Computed values

Crystal; System; Functional; Remark; Surface stress along the cell's 6.08 Å edge (positive if tensile) [N/m]; Surface stress perpendicular to the cell's 6.08 Å edge (positive if tensile) [N/m]; Magnitude of the shear surface stress along the cell's 6.08 Å edge [N/m]
isolated slab of 6 cation layers cut parallel to the (001) plane of β-Ga₂O₃ (space group C2/m); Miller-indexed on a 12.2 × 3.0 × 5.8 Å cell, 2×1 surface supercell, 1 × (1 O → 2 Cl) on each face per 37 Å² cell; r2SCAN+rVV10; not checked against measurements; 0.35; 1.18; 1.47